rhombohedral ZnCuAsBr (#160), two-dimensional (2D) nanosheet, 4 layers by r2SCAN (remark: doubtful) -> E_vac − E_F 5.21 eV
LaAu (Pm-3m), (110) surface, 15.8 Å film by RPBE -> E_vac − E_F 2.62 eV
monoclinic Zn2As3I(001) surface (#15), 7.7 Å film by PBE -> E_vac − E_F 4.70 eV
tetragonal Ga3Ta(100) surface (#139), 5.8 Å film by PBE -> E_vac − E_F 4.42 eV
monoclinic Sn2S2SeTe (#8), two-dimensional (2D) nanosheet, 2 layers by LDA (remark: doubtful) -> E_vac − E_F 5.72 eV
monoclinic Ga3Pd7(010) surface (#12), 4.1 Å film by PBE -> E_vac − E_F 4.71 eV
β-ZrSi(110) surface, 14.0 Å film by PBEsol -> E_vac − E_F 2.79 eV
HfSnS2Se2, Cl substituting for S in a sheet, 25% Cl by WC (remark: doubtful) -> E_vac − E_F 5.22 eV
rhombohedral Mn2SbPSe6 (#146), two-dimensional (2D) nanosheet, 2 layers by LDA (remark: doubtful) -> E_vac − E_F 5.13 eV
monoclinic Nb4Ta2C3(110) surface (#12), 8.9 Å film by LDA -> E_vac − E_F 3.90 eV
InSb, slab model of the (100) surface, about 12 Å thick, with As for the outermost Sb by rVV10 -> E_vac − E_F 4.79 eV
orthorhombic Ti3CN2(001) surface (#71), 18.0 Å film by PBE -> E_vac − E_F 2.91 eV
ordered AlSe0.5S0.5, neutral aluminum on the selenium site (Al(Se)) in a sheet, 36-atom cell by PBE+D3(BJ) (remark: doubtful) -> E_vac − E_F 4.66 eV
orthorhombic Mo2C(001) surface, 10.4 Å film by LDA -> E_vac − E_F 4.05 eV [experiment: Mo2C (phase not stated): work function = 4.74 eV]
NbSSe, two-dimensional (2D) nanosheet by RPBE (remark: doubtful) -> E_vac − E_F 5.24 eV
MnO2, slab model of the (100) surface, about 9 Å thick, with Se for the outermost O by LDA -> E_vac − E_F 5.40 eV